Simulation summary

With our DFT code (LDA), we obtain for the (111) silicon face of cubic SiC strained by −2% with two-thirds of its sites occupied by bromine and the rest by chlorine (remark: counted from the hydrogen-terminated face) a surface stress change of -8.81 N/m.

Calculations on +2% strained Si(111) with a mixed 2:1 Cl/NC termination with PBEsol (remark: counted from the hydrogen-terminated face) yield a surface stress change of -0.160 N/m.

With PBEsol, we obtain for C-face 3C-SiC(111) terminated with 1/3 CN, 1/3 H and 1/3 SiH₃ under +0.8% strain (remark: counted from the hydrogen-terminated face) a surface stress change of -0.845 N/m.

With PBEsol, we obtain for strained Si(111) (−2.5%) functionalized with ⅔ monolayer of H and ⅓ monolayer of F (remark: counted from the hydrogen-terminated face) a surface stress change of -0.0904 N/m.

Calculations on H/Br co-terminated diamond (111) (66.7% H, 33.3% Br, ε = −2%) with PBEsol (remark: counted from the hydrogen-terminated face) yield a surface stress change of -1.01 N/m.

Calculations on Ge(111) terminated with 2/3 ML CH₃ and 1/3 ML CCH under +1.2% strain with our DFT code (LDA) (remark: counted from the hydrogen-terminated face) yield a surface stress change of 0.0904 N/m.

With VASP (PBE), we obtain for CN on the Si face of 3C-SiC(111) at +2.5% strain (remark: counted from the hydrogen-terminated face) a surface stress change of -2.45 N/m.

With PBEsol, we obtain for ⅔ CH3 + ⅓ H on Ge(111) at −0.5% strain (remark: counted from the hydrogen-terminated face) a surface stress change of 0.0176 N/m.

With PBEsol, we obtain for +2.8%-strained Si(111) terminated with H, OH and SH in a 1:1:1 ratio (remark: counted from the hydrogen-terminated face) a surface stress change of 0.191 N/m.

With our DFT code (LDA), we obtain for CN adsorbed on the Si-terminated 3C-SiC(111) surface at a strain of −0.5% (remark: counted from the hydrogen-terminated face) a surface stress change of -2.49 N/m.

With PBEsol, we obtain for the (111) silicon face of cubic SiC strained by +1.7% with two-thirds of its sites occupied by fluorine and the rest by chlorine (remark: counted from the hydrogen-terminated face) a surface stress change of -0.385 N/m.

With our DFT code (LDA), we obtain for −2% strained Ge(111) with a mixed 2:1 I/OLi termination (remark: counted from the hydrogen-terminated face) a surface stress change of -0.872 N/m.

With VASP (PBE), we obtain for CN adsorbed on the Si-terminated 3C-SiC(111) surface at a strain of +1% (remark: counted from the hydrogen-terminated face) a surface stress change of -2.87 N/m.

With PBEsol, we obtain for CH₃/Si(111) under +0.5% strain (remark: counted from the hydrogen-terminated face) a surface stress change of -0.0361 N/m.

Calculations on Si-face 3C-SiC(111) terminated with 2/3 H and 1/3 SH with our DFT code (LDA) (remark: counted from the hydrogen-terminated face) yield a surface stress change of -0.180 N/m.

Calculations on As/F/Sb-terminated Ge(111) surface (1/3 coverage each) at a strain of +3% with PBEsol (remark: counted from the hydrogen-terminated face) yield a surface stress change of 0.168 N/m.

With PBEsol, we obtain for ⅔ CN + ⅓ Sb on the Si face of 3C-SiC(111) at −2% strain (remark: counted from the hydrogen-terminated face) a surface stress change of -5.52 N/m.

Calculations on ⅓ CH3 + ⅓ Cl + ⅓ SiH3 on Si(111) at −2% strain with our DFT code (LDA) (remark: counted from the hydrogen-terminated face) yield a surface stress change of -0.190 N/m.

Calculations on ⅔ CH3 + ⅓ SiH3 on Ge(111) at +1.2% strain with our DFT code (LDA) (remark: counted from the hydrogen-terminated face) yield a surface stress change of -0.0761 N/m.

With our DFT code (LDA), we obtain for −2.3% strained Si(111) with a mixed 2:1 H/SH termination (remark: counted from the hydrogen-terminated face) a surface stress change of 0.161 N/m.

With our DFT code (LDA), we obtain for −1% strained 3C-SiC(111) with a mixed 2:1 H/OH termination on its Si face (remark: counted from the hydrogen-terminated face) a surface stress change of 0.0968 N/m.

With PBEsol, we obtain for the (111) carbon face of cubic SiC strained by +2% with two-thirds of its sites occupied by hydrogen and the rest by chlorine (remark: counted from the hydrogen-terminated face) a surface stress change of 0.0679 N/m.

Calculations on ⅓ Br + ⅓ OCH3 + ⅓ OH on Si(111) at −1.5% strain with our DFT code (LDA) (remark: counted from the hydrogen-terminated face) yield a surface stress change of 0.193 N/m.